DFT results

With r2SCAN+rVV10, we obtain for a surface O atom (bonded to Si, and to Al of the adsorbate; 0.3 Å below the adsorbate-free surface's top heavy atom) beside the adsorbed product of the step O-AlEt2* + H2O → O-AlEt(OH)* + C2H6 (earlier: AlEt3 monomer binds at O-H and loses Et as C2H6) on (101) surface of α-cristobalite SiO$_2$ with a single-silanol density of 4.9 nm⁻² (at a coverage of 0.61/nm²) (remark: the product may have lower forms) an O–Si bond length of 1.59 Å and an O–Al(ads) bond length of 1.73 Å.